Simulation summary

PdBaLiSi2 in P4/nmm / r2SCAN+rVV10 / volume: 21 Å³/atom